First-principles data

non-crystalline Ge10Se57S33 (at.%) by r2SCAN+rVV10 (remark: a learned potential made the glass) -> mass per unit volume 3.55 g/cm^3
amorphous Ga8Se62S30 by r2SCAN+rVV10 (remark: a learned potential made the glass) -> density (d) 3.694 g/cm^3, Young's modulus of elasticity 13.692 GPa, mean coordination number 2.210, bond length (mean) 2.297 Å, energy of formation from the elements -0.030 eV atom⁻¹
non-crystalline SiO2–La2O3–MgO (84.2 mol% SiO2, 5.3 mol% La2O3, 10.5 mol% MgO) by a learned potential -> mass per unit volume 2.665 g/cm^3, number density (ρ_N) 66.895 atoms/nm³, mean cationic coordination number 4.287
non-crystalline Si0.5Al0.32Hf0.18O0.74N0.74 by r2SCAN+rVV10 (remark: a learned potential made the glass) -> mass per unit volume 4.31 g/cm^3
a-Fe48Co17B14P21 (at.%) by r²SCAN (remark: a learned potential made the glass) -> mass per unit volume 6.91 g/cm^3
non-crystalline (La2O3)0.287(SiO2)0.529(Al2O3)0.184 by r2SCAN+rVV10 (remark: a learned potential made the glass) -> mass per unit volume 4.35 g/cm^3
non-crystalline Ta2O5–SiO2 (72.4 mol% Ta2O5, 27.6 mol% SiO2) by r2SCAN+rVV10 (remark: a learned potential made the glass) -> mass per unit volume 6.43 g/cm^3
non-crystalline Al0.65Si0.35O1.39N0.19 by a learned potential -> mass per unit volume 2.752 g/cm^3, number density (ρ_N) 81.797 atoms/nm³, mean cationic coordination number 4.246
non-crystalline SiO2–La2O3 (89.5 mol% SiO2, 10.5 mol% La2O3) by r2SCAN+rVV10 (remark: a learned potential made the glass) -> mass per unit volume 3.14 g/cm^3
non-crystalline Si0.64B0.24Ca0.12O1.01N0.5 by r2SCAN+rVV10 (remark: a learned potential made the glass) -> density (d) 2.463 g/cm^3, Young's modulus of elasticity 87.929 GPa, mean cationic coordination number ⟨CN⟩ 3.996, bond length (mean) 1.777 Å, energy of formation from the elements -2.236 eV atom⁻¹
non-crystalline Ga8Ge26Te66 (at.%) by r2SCAN+rVV10 (remark: a learned potential made the glass) -> mass per unit volume 5.40 g/cm^3
non-crystalline (SiO2)0.64(ZnO)0.24(TiO2)0.12 by r2SCAN+rVV10 (remark: a learned potential made the glass) -> mass per unit volume 2.85 g/cm^3
non-crystalline Ni62Mo15N23 (at.%) by r²SCAN (remark: a learned potential made the glass) -> density (d) 8.312 g/cm^3, mean coordination number 10.113, bond length (mean) 2.436 Å, energy of formation from the elements 0.053 eV atom⁻¹
amorphous Ge50Ta50 oxide by r2SCAN+rVV10 (remark: a learned potential made the glass) -> mass per unit volume 5.81 g/cm^3
amorphous Al52Ti35Ta13 oxide by r2SCAN+rVV10 (remark: a learned potential made the glass) -> mass per unit volume 4.31 g/cm^3
non-crystalline Ge16Se57S27 (at.%) by r2SCAN+rVV10 (remark: a learned potential made the glass) -> density (d) 3.629 g/cm^3, Young's modulus of elasticity 12.195 GPa, mean coordination number 2.320, bond length (mean) 2.304 Å, energy of formation from the elements -0.068 eV atom⁻¹